1. NbTi₃O₈ (C2/m), -3% biaxial strain parallel to (001): GFN1-xTB (tight binding) density of states N(E) averaged over approximately E_F ± 0.4 eV 0.382 states/eV per atom, elastic strain energy 12.26 meV per atom, mean in-plane stress σ_∥ (positive = tensile) -7.269 GPa
2. Hf₂TiC₃ (P2/m), -3.6% biaxial strain parallel to (001): DFT-PBE density of states N(E) averaged over approximately E_F ± 0.4 eV 0.144 states/eV per atom
3. NbMoN₂ (P-3m1), same cell size and shape as WMoN₂: DFT-r2SCAN density of states N(E) averaged over approximately E_F ± 0.4 eV 0.364 states/eV per atom
4. Zr₂TiMoSe₈ (P2/m), -4.5% strain applied along the [010] axis: PBE+D3(BJ) (remark: doubtful: the average over energy may be far from the value at the Fermi level itself, and can even change the other way) density of states N(E) averaged over approximately E_F ± 0.4 eV 0.469 states/eV per atom
5. Bi2Se (P-3m1), +2% biaxial strain in the (10-10) plane: DFT-PBE (remark: doubtful) density of states N(E) averaged over approximately E_F ± 0.4 eV 0.462 states/eV per atom, elastic strain energy 3.497 meV per atom
6. W3ReO12 (Amm2): DFT-PBEsol density of states N(E) averaged over approximately E_F ± 0.4 eV 0.137 states/eV per atom
7. ordered SnS₀.₂₅Se₁.₂₅Te₀.₅ (P3m1), +2% biaxial strain parallel to (0001): PBE+D3 density of states N(E) averaged over approximately E_F ± 0.4 eV 0.293 states/eV per atom, mean in-plane stress σ_∥ (positive = tensile) 1.440 GPa
8. Ta6NbC7 (Immm), +2% biaxial strain in the (010) plane: DFT (LDA) density of states N(E) averaged over approximately E_F ± 0.4 eV 0.340 states/eV per atom